Simulation summary

gallium nitride (GaN) (space group #186), ordered alloy formed by replacing 1 out of every 8 Ga atoms with Si, wurtzite phase, neutral Ga7SiN8 cell with P3m1 symmetry, under uniaxial tensile stress in the [0001] direction by DFT (r2SCAN) -> strain energy (at 12.5% tensile strain) 131.9 meV/atom, strain energy (at 13.1% tensile strain) 142.1 meV/atom, strain energy (at 13.8% tensile strain) 151.8 meV/atom, strain energy (at 15% tensile strain) 170.7 meV/atom